DFT results

r2SCAN meta-GGA predicts that Al2AsSb [R3m, No. 160] (-1% axial strain in the [11-20] direction) has a mean transverse normal strain of 0.237 %.